First-principles data

With PET-OMat-S (machine-learned potential), we obtain for WCo (Pmma) a lowest optical phonon at the zone centre (negative if imaginary) of 38.44 cm⁻¹.

Calculations on Hf$_5$Te (C2/m) with r2SCAN meta-GGA (remark: without LO-TO splitting) yield a highest zone-center phonon frequency of 153 cm-1.